{"formula": "hcp Ag", "sg": "P63/mmc", "case": "(0001) surface, 11.8 Å film", "xc": "DFT (PBEsol)", "avg. NN distance r_NN [Å]": 2.861, "vertical distance between the film's topmost and bottommost nuclei [Å]": 9.346, "shortest interatomic distance [Å]": 2.859}
{"formula": "Ga2AlN3", "sg": "Immm", "case": "(010) surface, film 6.2 angstroms in thickness", "xc": "DFT (PBEsol)", "avg. NN distance r_NN [Å]": 2.053, "vertical distance between the film's topmost and bottommost nuclei [Å]": 4.210, "shortest interatomic distance [Å]": 1.983}
{"formula": "VMoN2", "sg": "P-6m2", "case": "(11-20) surface, film 7.1 angstroms in thickness", "xc": "DFT (PBEsol)", "avg. NN distance r_NN [Å]": 1.992, "vertical distance between the film's topmost and bottommost nuclei [Å]": 5.677, "shortest interatomic distance [Å]": 1.887}
{"formula": "YSc2N3", "sg": "P-3m1", "case": "(10-10) surface, 5.6 Å film", "xc": "DFT (PBEsol)", "avg. NN distance r_NN [Å]": 2.018, "vertical distance between the film's topmost and bottommost nuclei [Å]": 4.146, "shortest interatomic distance [Å]": 1.973}
{"formula": "NiRu", "sg": "P4/mmm", "case": "(101) surface, 12.7 Å film", "xc": "DFT (PBE)", "avg. NN distance r_NN [Å]": 2.534, "vertical distance between the film's topmost and bottommost nuclei [Å]": 10.54, "shortest interatomic distance [Å]": 2.479}
{"formula": "NiS", "sg": "Fm-3m", "case": "(001) surface, film 14.0 angstroms in thickness", "xc": "DFT (PBEsol)", "avg. NN distance r_NN [Å]": 2.201, "vertical distance between the film's topmost and bottommost nuclei [Å]": 12.77, "shortest interatomic distance [Å]": 2.147}
{"formula": "HfMnGe", "sg": "P-62m", "case": "(10-10) surface, 17.0 Å film", "xc": "DFT (PBEsol)", "avg. NN distance r_NN [Å]": 2.542, "vertical distance between the film's topmost and bottommost nuclei [Å]": 15.51, "shortest interatomic distance [Å]": 2.396}
{"formula": "ordered WTe1.25Se0.75", "case": "two-dimensional crystal", "xc": "DFT-LDA", "avg. NN distance r_NN [Å]": 2.606, "thickness d from the bottommost to the topmost atom [Å]": 4.210, "lattice parameter a [Å]": 6.706, "lattice parameter b [Å]": 6.953, "mean Te–neighbor distance (3 nearest neighbors) [Å]": 2.750, "mean Se–neighbor distance (3 nearest neighbors) [Å]": 2.542}
{"formula": "B1 YN", "case": "(110) surface, film 8.6 angstroms in thickness", "xc": "DFT (PBEsol)", "avg. NN distance r_NN [Å]": 2.311, "vertical distance between the film's topmost and bottommost nuclei [Å]": 6.650, "shortest interatomic distance [Å]": 2.272}
{"formula": "InSbTeSe2", "case": "two-dimensional crystal", "xc": "DFT (PBEsol)", "avg. NN distance r_NN [Å]": 2.785, "thickness d from the bottommost to the topmost atom [Å]": 6.921, "lattice parameter a [Å]": 4.084, "lattice parameter b [Å]": 7.030, "mean Se–neighbor distance (3 nearest neighbors) [Å]": 2.829, "mean Te–neighbor distance (3 nearest neighbors) [Å]": 2.894}
{"formula": "NiAl", "sg": "R-3m", "case": "(11-20) surface, 8.1 Å film", "xc": "DFT (PBEsol)", "avg. NN distance r_NN [Å]": 2.429, "vertical distance between the film's topmost and bottommost nuclei [Å]": 6.893, "shortest interatomic distance [Å]": 2.336}
{"formula": "BiAs", "sg": "C2/m", "case": "(100) surface, film 14.4 angstroms in thickness", "xc": "DFT (PBEsol)", "avg. NN distance r_NN [Å]": 2.702, "vertical distance between the film's topmost and bottommost nuclei [Å]": 12.56, "shortest interatomic distance [Å]": 2.606}
{"formula": "Pd", "sg": "Fm-3m", "case": "(111) surface, 4.5 Å film", "xc": "DFT (PBEsol)", "avg. NN distance r_NN [Å]": 2.740, "vertical distance between the film's topmost and bottommost nuclei [Å]": 2.242, "shortest interatomic distance [Å]": 2.740}
{"formula": "Cs2O", "sg": "R-3m", "case": "(11-20) surface, film 4.2 angstroms in thickness", "xc": "DFT (PBE)", "avg. NN distance r_NN [Å]": 2.668, "vertical distance between the film's topmost and bottommost nuclei [Å]": 2.723, "shortest interatomic distance [Å]": 2.668}
{"formula": "In3PAs2", "sg": "Imm2", "case": "(100) surface, film 4.3 angstroms in thickness", "xc": "DFT (PBEsol)", "avg. NN distance r_NN [Å]": 2.531, "vertical distance between the film's topmost and bottommost nuclei [Å]": 2.793, "shortest interatomic distance [Å]": 2.485}
{"formula": "BiSb3Te6", "sg": "Cm", "case": "two-dimensional crystal, N = 2 layers", "xc": "PBE+D3(BJ)", "avg. NN distance r_NN [Å]": 3.027, "thickness d from the bottommost to the topmost atom [Å]": 17.53, "average spacing between neighboring layers [Å]": 10.07}
{"formula": "CrFeSb2", "sg": "P-3m1", "case": "(10-10) surface, film 10.2 angstroms in thickness", "xc": "DFT (PBEsol)", "avg. NN distance r_NN [Å]": 2.563, "vertical distance between the film's topmost and bottommost nuclei [Å]": 9.060, "shortest interatomic distance [Å]": 2.527}
{"formula": "Cu2O", "sg": "Pn-3m", "case": "(111) surface, 12.2 Å film", "xc": "DFT (PBEsol)", "avg. NN distance r_NN [Å]": 1.840, "vertical distance between the film's topmost and bottommost nuclei [Å]": 11.17, "shortest interatomic distance [Å]": 1.821}
{"formula": "ordered Ta0.25Nb0.75", "sg": "Fm-3m", "case": "(110) surface, film 6.9 angstroms in thickness", "xc": "DFT (PBEsol)", "avg. NN distance r_NN [Å]": 2.784, "vertical distance between the film's topmost and bottommost nuclei [Å]": 4.541, "shortest interatomic distance [Å]": 2.765}
{"formula": "211 MAX phase Nb2AlC", "case": "(10-10) surface, film 8.0 angstroms in thickness", "xc": "DFT (PBEsol)", "avg. NN distance r_NN [Å]": 2.281, "vertical distance between the film's topmost and bottommost nuclei [Å]": 6.891, "shortest interatomic distance [Å]": 2.124}
{"formula": "ordered NiGe0.5Si0.5", "sg": "Pmn21", "case": "(100) surface, film 10.2 angstroms in thickness", "xc": "DFT (PBE)", "avg. NN distance r_NN [Å]": 2.302, "vertical distance between the film's topmost and bottommost nuclei [Å]": 8.667, "shortest interatomic distance [Å]": 2.242}
{"formula": "SrCeO3", "sg": "P3m1", "case": "(11-20) surface, 3.9 Å film", "xc": "DFT (PBE)", "avg. NN distance r_NN [Å]": 2.156, "vertical distance between the film's topmost and bottommost nuclei [Å]": 2.285, "shortest interatomic distance [Å]": 2.086}
{"formula": "MgAu2TiGe2", "sg": "R3m", "case": "(11-20) surface, film 8.6 angstroms in thickness", "xc": "DFT (PBEsol)", "avg. NN distance r_NN [Å]": 2.619, "vertical distance between the film's topmost and bottommost nuclei [Å]": 6.772, "shortest interatomic distance [Å]": 2.565}
{"formula": "Bi2Se3", "sg": "Pnma", "case": "(100) surface, film 5.8 angstroms in thickness", "xc": "DFT-LDA", "avg. NN distance r_NN [Å]": 2.726, "vertical distance between the film's topmost and bottommost nuclei [Å]": 5.370, "shortest interatomic distance [Å]": 2.655}
{"formula": "Hf2As2BrI", "sg": "Pmm2", "case": "two-dimensional crystal, N = 2 layers", "xc": "PBE+D3(BJ)", "avg. NN distance r_NN [Å]": 2.705, "thickness d from the bottommost to the topmost atom [Å]": 14.10, "average spacing between neighboring layers [Å]": 8.115}
{"formula": "V2CrFe", "sg": "P4/mmm", "case": "(110) surface, film 6.0 angstroms in thickness", "xc": "DFT (PBEsol)", "remark": "doubtful", "avg. NN distance r_NN [Å]": 2.418, "vertical distance between the film's topmost and bottommost nuclei [Å]": 4.023, "shortest interatomic distance [Å]": 2.344}
{"formula": "TaReS2Te2", "sg": "Imm2", "case": "(110) surface, 15.3 Å film", "xc": "DFT (PBEsol)", "avg. NN distance r_NN [Å]": 2.479, "vertical distance between the film's topmost and bottommost nuclei [Å]": 14.60, "shortest interatomic distance [Å]": 2.312}
{"formula": "M'-type YTaO4", "case": "(010) surface, film 5.4 angstroms in thickness", "xc": "DFT (PBEsol)", "avg. NN distance r_NN [Å]": 1.941, "vertical distance between the film's topmost and bottommost nuclei [Å]": 4.515, "shortest interatomic distance [Å]": 1.837}
{"formula": "SnBi", "case": "thin (100)-oriented layer, roughly 9 Å in thickness, outermost Sn sites occupied by Pb", "xc": "DFT (PBE)", "avg. NN distance r_NN [Å]": 3.140, "thickness d from the bottommost to the topmost atom [Å]": 6.341, "substituent–host NN distance in the slab [Å]": 3.174}
{"formula": "GaS", "sg": "P63mc", "case": "two-dimensional crystal, 1-layer", "xc": "PBE+D3(BJ)", "avg. NN distance r_NN [Å]": 2.344, "thickness d from the bottommost to the topmost atom [Å]": 4.635, "lattice parameter a [Å]": 3.591}
{"formula": "InLiO", "sg": "P4/mmm", "case": "(110) surface, film 6.4 angstroms in thickness", "xc": "DFT (PBE)", "avg. NN distance r_NN [Å]": 2.128, "vertical distance between the film's topmost and bottommost nuclei [Å]": 4.676, "shortest interatomic distance [Å]": 1.957}
{"formula": "bcc K", "case": "(111) surface, film 13.6 angstroms in thickness", "xc": "DFT (PBE)", "avg. NN distance r_NN [Å]": 4.454, "vertical distance between the film's topmost and bottommost nuclei [Å]": 11.76, "shortest interatomic distance [Å]": 4.441}